DFT results

| Crystal | System | Method | Remark | Segregation energy relative to a substitutional site in bulk TiSi2 (negative = favorable segregation) [eV] |
|---|---|---|---|---|
| C_Si substitutional defect at the coherent heterointerface of C54 TiSi2(001) and α-quartz SiO2(0001) (O-terminated) | substituting for Si on the interface plane, one solute atom per 0.59 nm², matched at 1:1 surface cells, rotated by 0.1°, SiO2 strained by -2.9% and -3.4%, with a the shortest axis and c the longest | DFT (r2SCAN) | not checked against measurements; an idealized interface, with no sites tried inside the SiO2; the solute relaxes over 1 Å off that site | -2.20 |
| substitutional Sn on Ti sites at the (011) twin boundary of C54-TiSi2 | substituting on the most compressed Ti site, one solute atom per 1.13 nm², with a the shortest axis and c the longest | DFT (r2SCAN) | not checked against measurements | 0.29 |